TaMoN (space group R3m, rhombohedral), (11-20) slab, 4.4 Å thick film; rev-vdW-DF2; density of states within about 0.2 eV of the Fermi level: 0.565 states/eV per atom
Ta3GeSi5 (space group C2, monoclinic); GGA-PBEsol; volume: 14.6 Å³/atom
NbWTe4 (space group P-3m1, trigonal), In_W defect, on 1 of 6 sublattice sites; r²SCAN+rVV10; density of states within about 0.4 eV of the Fermi level: 0.635 states/eV per atom
ordered Hf0.25Ti0.75O2 (space group Cm, monoclinic), v_O⁰ defect (site 3 of 8), 36-atom host supercell, chemical potentials taken from the elemental phases; MACE-MPA-0 (machine-learned potential); formation energy: 4.88 eV
AuGa, (10-10) film, about 10 Å thick; LDA; work function: 4.50 eV
CdSe (space group P42/mnm, tetragonal), (100) slab, 11.1 Å thick film; r²SCAN; calculated band gap: 1.65 eV; vs experiment: bulk CdSe (hexagonal, point group 6mm): band gap = 1.75 eV (single crystal, 298 K, direct)
Ta5MoN6 (space group P31m, trigonal), C_N defect (next to 5 Ta), on 1 of 18 sublattice sites; r²SCAN; density of states within about 0.4 eV of the Fermi level: 0.203 states/eV per atom
post-perovskite MgSiO3, Rh_Mg defect, on 1 of 12 sublattice sites; GGA-PBEsol; net spin moment of the cell: 1 μB; largest spin moment on one atom: 0.649 μB
YPd4P2 (space group C2/m, monoclinic); AM05; density of states within about 0.4 eV of the Fermi level: 0.409 states/eV per atom
BaAu6Si8 (space group R-3, rhombohedral), Ge_Si defect (6-fold site), on 1 of 16 sublattice sites; rev-vdW-DF2; density of states within about 0.4 eV of the Fermi level: 0.360 states/eV per atom
VNbO4 (space group C2/m), (001) surface, 6.2 Å film; PBEsol+SOC (remark: doubtful: it includes the strain energy of another functional's geometry); surface energy: 0.79 J/m2
Mg2AgAlS4 (space group I-42m, tetragonal), Fe_Mg defect, on 1 of 16 sublattice sites; HSEsol; calculated widest gap near the Fermi level: 3.170 eV; calculated gap between filled and empty levels: 3.170 eV; net spin moment of the cell: 4 μB; largest spin moment on one atom: 3.533 μB
Ga4AlN2P3 (space group R3m, rhombohedral), Si_Ga defect (site 3 of 4), on 1 of 12 sublattice sites; GGA-PBEsol (remark: doubtful: it relaxed to a cell whose proportions differ from the given one's by over 8%); substitution energy: 0.31 eV
Ag3NbS4 (space group P-43m), Cd substituting for Ag, 1 in 12; Hartree-Fock; net spin moment of the cell: 1 μB; largest spin moment on one atom: 0.428 μB
Hf2TiSe2Te4 (space group C2/m, monoclinic), two-dimensional structure, 1-layer-thick film; rVV10; formation energy: -0.77 eV/atom
SrTa4O11 (space group P6322), Sc substituting for Ta (site 1 of 2), 1 in 8; r²SCAN; substitution energy: 4.60 eV